First-principles data

compound	system	theory	remark	result
B_Ga at the 180° (10-10) domain wall in wurtzite GaN	IDB* boundary (zigzag), defect carrying charge 0, sheet density of one defect per 99 Å²	LDA on r2SCAN+rVV10 geometries	not checked against measurements	E_bind (defect–wall, positive when attractive) 0.178 eV; absolute difference in defect energy between the two domains 0.000 eV
gaseous Cl2O	name: dichlorine monoxide	ωB97X-D3(BJ)	-	charge on the O atom from Hirshfeld population analysis (HPA) -0.10 e; Hirshfeld atomic charge of each Cl 0.05 e